Simulation summary

NaAgO (space group I4/mmm)
functional: DFT-LDA
electron band mass: 0.53 m_0

alpha-Si3N4 (space group P31c), +2.4% biaxial strain in the (0001) plane, other dimensions held
functional: vdW-DF-cx
electron band mass: 0.73 m_0
lab value: Si3N4 (amorphous): electron mass = 0.5 m_e (film, approximate value)